With r²SCAN+rVV10, we obtain for Tl4Sb (thallium antimonide) [#124] a K_0 of 28 GPa.